Computed values

Within CAM-B3LYP, La2Zr2O5Te2 (I4/mmm) (at 9 GPa) is found to have a theoretical lowest direct band-gap energy E_dir of 4.104 eV.
Within WC, Cd₄PbS₄Se (R3m, No. 160) is found to have a theoretical lowest direct band-gap energy E_dir of 1.053 eV.